Crystal	Space group	Theory	Remark	Result	expt.
MnTe	F-43m	LDA	not the ground state	elastic Debye temperature 135.5 K	MnTe (hexagonal, P63/mmc): Debye temperature 160 K
MoPtGe	Pnma	r2SCAN+SOC	-	volume 15.2 Å³ per atom	-